Compound; Space group; Functional; Result
orthorhombic MnBaO2Se; Cmcm; r²SCAN; energy offset ΔE to the next same-spin valence band 0.00 eV
rhombohedral Au2Pd15Sr2; R-3m; r²SCAN; "V_zz(Sr) 2.10 ×10²¹ V/m²; asymmetry parameter η of the Sr EFG tensor 0.00; magnitude of the Sr quadrupole coupling constant 15.5 MHz; highest nuclear quadrupole resonance frequency of strontium 2.58 MHz"